compound; case; functional; remark; energy of molecular adsorption, with negative values meaning bound [eV]
bare Ru(0001) surface; "tricarbonyl(trimethylenemethane)ruthenium adsorbed on a full inhibitor layer of pentanenitrile (bound by BuCN → C5H8N* + ½ H2; 2.5 per nm²), 1.57 nm² cell"; r2SCAN+rVV10; not checked against measurements; -0.73
a-SiO2 (F coverage: 4.1 nm⁻²); (cyclopentadienyl)tris(dimethylamido)hafnium adsorbed, 1.45 nm² cell; r2SCAN+rVV10; "not checked against measurements; one patch of a glass that a learned potential made; the slab has a lower form"; -0.89
NH2/NH-terminated amorphous Si3N4 (4.3 NH2/nm², 4.3 NH/nm²); bis(ethylcyclopentadienyl)ruthenium adsorbed, 1.16 nm² cell; rev-vdW-DF2//r2SCAN+rVV10; "not checked against measurements; crowded by its periodic images; one patch of a glass that a learned potential made; the slab has a lower form"; -0.80